Computed values

## Li3AlGa2O6 (Cm, No. 8)
MACE-MPA-0 (machine-learned potential) results
G_H: 40.99 GPa
Young's modulus E in the Hill approximation: 105.8 GPa
maximum zone-centre phonon frequency ω_max of the modelled cell: 835.9 cm⁻¹
alloy formation enthalpy from the R3m parent compounds LiAlO2 and LiGaO2: -4.983 meV atom⁻¹
ν_H: 0.291
v_L (polycrystal): 6.244 km/s

## Y5PdIn4 (P4/mmm, No. 123)
PET-OMAD-S (machine-learned potential) results
G_H: 25.76 GPa
Young's modulus E in the Hill approximation: 68.02 GPa
elastic tensor component C11: 86.05 GPa
elastic tensor component C12: 42.13 GPa
elastic tensor component C13: 57.91 GPa
elastic tensor component C33: 80.77 GPa

## PtAuAg2 (C2/m, No. 12)
PET-MAD-S 1.6 (machine-learned potential) results
G_H: 33.27 GPa
Young's modulus E in the Hill approximation: 91.90 GPa
ν_H: 0.381
v_L (polycrystal): 3.395 km/s
aggregate shear-wave velocity V_S: 1.489 km/s
θ_D from elastic constants: 195.4 K

## Mg2CdZnSe4 (I-42m, No. 121)
MACE-MPA-0 (machine-learned potential) results
G_H: 18.07 GPa
Young's modulus E in the Hill approximation: 47.93 GPa
elastic tensor component C11: 60.90 GPa
elastic tensor component C12: 39.61 GPa
elastic tensor component C13: 39.00 GPa
elastic tensor component C33: 57.94 GPa

## Ga2Te2S3 (C2/m, No. 12)
BEEF-vdW results
G_H: 8.89 GPa
Young's modulus E in the Hill approximation: 21.61 GPa
ν_H: 0.216

## Ba3Sr3Ir3Al2Ga (Cm, No. 8)
PET-OMat-S (machine-learned potential) results
G_H: 8.35 GPa
Young's modulus E in the Hill approximation: 22.23 GPa
maximum zone-centre phonon frequency ω_max of the modelled cell: 320.9 cm⁻¹
alloy formation enthalpy from the R3m parent compounds BaSrIrGa and BaSrIrAl: -1.828 meV atom⁻¹
ν_H: 0.331
v_L (polycrystal): 2.454 km/s

## Zr3W3C5 (Cm)
MACE-MPA-0 (machine-learned potential) results
G_H: 138.4 GPa
Young's modulus E in the Hill approximation: 349.6 GPa
ν_H: 0.263

## Hg8N4I3Cl (P-3m1)
PET-OMat-S (machine-learned potential) results
G_H: 15.78 GPa
Young's modulus E in the Hill approximation: 42.60 GPa
maximum zone-centre phonon frequency ω_max of the modelled cell: 636.5 cm⁻¹
ν_H: 0.349
v_L (polycrystal): 3.051 km/s
aggregate shear-wave velocity V_S: 1.468 km/s

## La4TeSe2S5 (P1, No. 1)
PET-OMAD-S (machine-learned potential) results
G_H: 15.90 GPa
Young's modulus E in the Hill approximation: 43.20 GPa
maximum zone-centre phonon frequency ω_max of the modelled cell: 299.1 cm⁻¹
alloy formation enthalpy from the P1 parent compounds La4Se3S5 and La4Te3S5: 29.17 meV atom⁻¹
ν_H: 0.358
v_L (polycrystal): 3.581 km/s

## Tl2HgSnTe4 (I-42m, No. 121)
DFT (PBEsol) results
G_H: 13.96 GPa
Young's modulus E in the Hill approximation: 35.59 GPa
elastic tensor component C11: 37.99 GPa
elastic tensor component C12: 18.65 GPa
elastic tensor component C13: 18.19 GPa
elastic tensor component C33: 54.12 GPa

## CuAg3P4Se4 (Pm, No. 6)
PET-OMat-S (machine-learned potential) results
G_H: 16.21 GPa
Young's modulus E in the Hill approximation: 43.99 GPa
maximum zone-centre phonon frequency ω_max of the modelled cell: 395.8 cm⁻¹
alloy formation enthalpy from the Pnma parent compounds CuPSe and AgPSe: 7.929 meV atom⁻¹
ν_H: 0.357
v_L (polycrystal): 3.785 km/s

## Ba2Mg2SiGe (Pmc2_1, No. 26)
MACE-MPA-0 (machine-learned potential) results
G_H: 17.75 GPa
Young's modulus E in the Hill approximation: 45.53 GPa
maximum zone-centre phonon frequency ω_max of the modelled cell: 238.2 cm⁻¹
alloy formation enthalpy from the Pnma parent compounds BaMgSi and BaMgGe: -0.985 meV atom⁻¹
ν_H: 0.282
v_L (polycrystal): 3.777 km/s

## Ag2GaS3 (Cc, No. 9)
PET-OMat-S (machine-learned potential) results
G_H: 13.37 GPa
Young's modulus E in the Hill approximation: 37.24 GPa
ν_H: 0.392
v_L (polycrystal): 4.013 km/s
aggregate shear-wave velocity V_S: 1.689 km/s
θ_D from elastic constants: 201.3 K

## MgCd2ZnS3Te (Pm)
r2SCAN meta-GGA results
G_H: 19.29 GPa
Young's modulus E in the Hill approximation: 52.01 GPa
maximum zone-centre phonon frequency ω_max of the modelled cell: 329.7 cm⁻¹
ν_H: 0.348
v_L (polycrystal): 4.333 km/s
aggregate shear-wave velocity V_S: 2.093 km/s

## Co8CN3 (C2/m, No. 12)
PET-OMat-S (machine-learned potential) results
G_H: 107.6 GPa
Young's modulus E in the Hill approximation: 283.0 GPa
maximum zone-centre phonon frequency ω_max of the modelled cell: 737.3 cm⁻¹
alloy formation enthalpy from the Pnnm parent compounds Co2N and Co2C: -8.210 meV atom⁻¹
ν_H: 0.315
v_L (polycrystal): 7.073 km/s

## AlGa3S6 (Cm, No. 8)
DFT (PBEsol) results
G_H: 18.28 GPa
Young's modulus E in the Hill approximation: 45.65 GPa
maximum zone-centre phonon frequency ω_max of the modelled cell: 497.3 cm⁻¹
alloy formation enthalpy from the I41md parent compounds Ga2S3 and Al2S3: 1.507 meV atom⁻¹
ν_H: 0.249
v_L (polycrystal): 4.304 km/s

## SrIrCuZn (R3m, No. 160)
PET-MAD-S 1.6 (machine-learned potential) results
G_H: 30.87 GPa
Young's modulus E in the Hill approximation: 80.88 GPa
elastic tensor component C11: 174.3 GPa
elastic tensor component C12: 81.58 GPa
elastic tensor component C13: 18.72 GPa
elastic tensor component C33: 100.6 GPa

## B4AlSb2PAs2 (Imm2, No. 44)
PET-MAD-S 1.6 (machine-learned potential) results
G_H: 80.35 GPa
Young's modulus E in the Hill approximation: 192.4 GPa
maximum zone-centre phonon frequency ω_max of the modelled cell: 645.2 cm⁻¹
alloy formation enthalpy from the Imm2 parent compounds B4AlP3As2 and B4AlSb3As2: 12.10 meV atom⁻¹
ν_H: 0.198
empirically predicted hardness H_V: 12.13 GPa

## CsRbTlBi (Imm2, No. 44)
PET-OMat-S (machine-learned potential) results
G_H: 5.00 GPa
Young's modulus E in the Hill approximation: 12.89 GPa
ν_H: 0.290
v_L (polycrystal): 1.744 km/s
aggregate shear-wave velocity V_S: 0.949 km/s
θ_D from elastic constants: 87.16 K

## ZrRu2Si2 (I4/mmm)
MACE-MPA-0 (machine-learned potential) results
G_H: 76.31 GPa
Young's modulus E in the Hill approximation: 202.6 GPa
elastic tensor component C11: 286.4 GPa
elastic tensor component C12: 141.2 GPa
elastic tensor component C13: 145.3 GPa
elastic tensor component C33: 333.4 GPa

## Pd4Au3Sn2 (C2/m, No. 12)
PET-OMAD-S (machine-learned potential) results
G_H: 25.20 GPa
Young's modulus E in the Hill approximation: 71.65 GPa
ν_H: 0.421
v_L (polycrystal): 3.642 km/s
aggregate shear-wave velocity V_S: 1.342 km/s
θ_D from elastic constants: 178.1 K

## Rb2CaZn2Se3S (Cm)
r2SCAN meta-GGA results
G_H: 17.45 GPa
Young's modulus E in the Hill approximation: 43.39 GPa
alloy formation enthalpy from the C2/m parent compounds Rb2CaZn2Se4 and Rb2CaZn2S4: 9.725 meV atom⁻¹
ν_H: 0.243
v_L (polycrystal): 3.540 km/s
aggregate shear-wave velocity V_S: 2.062 km/s

## BaCuAg2In (I4mm, No. 107)
PET-OMat-S (machine-learned potential) results
G_H: 10.15 GPa
Young's modulus E in the Hill approximation: 28.40 GPa
elastic tensor component C11: 74.95 GPa
elastic tensor component C12: 25.13 GPa
elastic tensor component C13: 41.59 GPa
elastic tensor component C33: 55.99 GPa

## Pd6NiAl2 (Fmmm, No. 69)
PET-OMat-S (machine-learned potential) results
G_H: 52.67 GPa
Young's modulus E in the Hill approximation: 142.2 GPa
ν_H: 0.350
v_L (polycrystal): 4.867 km/s
aggregate shear-wave velocity V_S: 2.335 km/s
θ_D from elastic constants: 321.7 K